First-principles data

Calculations on Ca₂Pd₃PtAs₄ [P4̄m2] with r2SCAN meta-GGA yield a calculated band gap with SOC of 0.00 eV.

With r2SCAN meta-GGA, we obtain for Mn₃NiRh₂As₃ [Amm2] a ΔEf of -0.5 eV atom⁻¹.

Calculations on MgB4 [Pnma] with GW (G0W0@r²SCAN) yield a calculated E_gap of 0.8 eV.

Calculations on alpha-LaB₃O₆ with r²SCAN+SOC yield a SOC-corrected r2SCAN band gap of 5.39 eV.

Calculations on K₂LiTe₂ [C2/m] with HSE06 hybrid DFT yield a calculated smallest direct gap of 2.13 eV, a calculated band gap with SOC of 1.89 eV and a calculated direct band gap with SOC of 2.01 eV.

With r2SCAN meta-GGA, we obtain for MgRh₂Ge₂ [I4/mmm] a Rh-4d N(EF) per eV per Rh atom of 0.40, a Ge-4s N(EF) per eV per Ge atom of 0.049 and a Ge-4p N(EF) per eV per Ge atom of 0.27.

With r²SCAN+rVV10, we obtain for C₆H₈FNO₂ [P2₁2₁2₁] a calculated smallest direct gap of 6.04 eV.

With HSE06 hybrid DFT, we obtain for Cs2CoPt2Se4 [Fmmm] a calculated smallest direct gap of 1.98 eV and a calculated band gap with SOC of 1.87 eV.